CdCu3O4 in P3m1 was studied in MACE-MPA-0 (machine-learned potential), where its bulk modulus equals 108 GPa. WHfO4 in Pc, No. 7 was studied in PET-OMat-S (machine-learned potential), where its bulk modulus equals 179 GPa. TiGeSiN4 in Pm was studied in PET-OMAD-S+D3(BJ) (machine-learned potential), where its bulk modulus equals 109 GPa. Y4BiAsO4 in C2/m was studied in MACE-MPA-0 (machine-learned potential), where its bulk modulus equals 85 GPa. Within SevenNet-l3i5+D3(BJ) (machine-learned potential), SnTiPb2O6 in P4/mmm, No. 123 is found to have a bulk modulus of 160 GPa. ordered Mg0.5Zn0.5O in R-3m, No. 166 was studied in r2SCAN, where its bulk modulus equals 179 GPa. NbScGe4 in I422, No. 97 was studied in PET-OMat-S (machine-learned potential), where its bulk modulus equals 79 GPa. TaWO5 in Amm2 was studied in PET-OMat-S (machine-learned potential), where its bulk modulus equals 200 GPa. Experiment gives Nb (Im-3m) a bulk modulus of 175.7 GPa (isothermal, diamond anvil cell XRD). Within CHGNet 0.3.0 (machine-learned potential), columbium in Im-3m, No. 229 is found to have a bulk modulus of 132 GPa. CaLiSb in P4/nmm, No. 129 was studied in PBEsol, where its bulk modulus equals 39 GPa. ordered InP0.8As0.2 in I-4, No. 82 was studied in PBE+D3, where its bulk modulus equals 61 GPa. Zn3Hf in Pm-3m, No. 221 was studied in LDA, where its bulk modulus equals 133 GPa.